Computed values

We ran r2SCAN meta-GGA on an indium-on-thallium substitution in Tl2PdF6 in P-3m1, no. 164 (1 in 6) and found that its ΔE_sub is 0.37 eV.

We ran TM on FeReP (010) in Pnma, no. 62 (5.6 Å film) and found that its calculated Eg is 0.00 eV.

We ran mBEEF on CaAs2 (001) in Pnma, no. 62 (5.2 Å film) and found that its work function is 3.67 eV.

We ran HISS on a sulfur-on-bromine substitution in CaRbBrI2 in P21/m, no. 11 (1 in 6) and found that its calculated highest occupied to lowest unoccupied eigenvalue gap is 2.660 eV and its M_tot per cell is 1 μB.